The (100) surface plane of Cu4Ni (space group C2/m) (film 7.1 angstroms in thickness) was studied in PW91 (remark: doubtful: it includes the strain energy of another functional's geometry), where its surface energy per unit area equals 2.05 J m⁻².

Within MEAM (force field), the (11-20) surface plane of CSi3 (space group P3m1) (film 6.8 angstroms in thickness) is found to have a surface energy per unit area of 1.88 J m⁻².

The (100) surface plane of ordered Ge0.5Si0.5O2 (space group P2_1) (film 8.8 angstroms in thickness) was studied in PBE+D3(BJ) (remark: doubtful: it includes the strain energy of another functional's geometry), where its surface energy per unit area equals 0.92 J m⁻².

Within DFT-LDA, the (11-20) surface plane of ordered Cd0.4Zn0.6S0.6Se0.4 (space group R3m) (film 5.9 angstroms in thickness) is found to have a surface energy per unit area of 0.49 J m⁻².

The (0001) surface of dhcp La (space group P63/mmc) (9.1 Å film) was studied in WC (remark: doubtful: it includes the strain energy of another functional's geometry), where its surface energy per unit area equals 0.81 J m⁻².

Within GGA-PBEsol, the (110) surface plane of PdAsSe (space group P2_13) (film 12.9 angstroms in thickness) is found to have a surface energy per unit area of 0.87 J m⁻².

The (110) surface plane of PaSO (space group F-43m) (film 8.4 angstroms in thickness) was studied in MACE-MPA-0 (machine-learned potential), where its surface energy per unit area equals -1.04 J m⁻².

Within GGA-PBE, the (101) surface plane of TlCu2Te2 (space group I4/mmm) (film 3.9 angstroms in thickness) is found to have a surface energy per unit area of 0.18 J m⁻².

Within MACE-MPA-0 (machine-learned potential), the (111) surface of K2S (space group Fm-3m) (12.7 Å film) is found to have a surface energy per unit area of 0.19 J m⁻².

Within WC, the (010) surface plane of WCrB2 (space group Amm2) (film 9.1 angstroms in thickness) (remark: doubtful: it includes the strain energy of another functional's geometry) is found to have a surface energy per unit area of 4.15 J m⁻².

The (110) surface plane of Mo3Ta3N4 (space group P4mm) (film 4.3 angstroms in thickness) was studied in PET-OMat-S (machine-learned potential), where its surface energy per unit area equals 1.70 J m⁻².

Within PET-MAD-S 1.6 (machine-learned potential), the (010) surface plane of Ag3LiBr4 (space group C2/m) (film 8.2 angstroms in thickness) is found to have a surface energy per unit area of 0.20 J m⁻².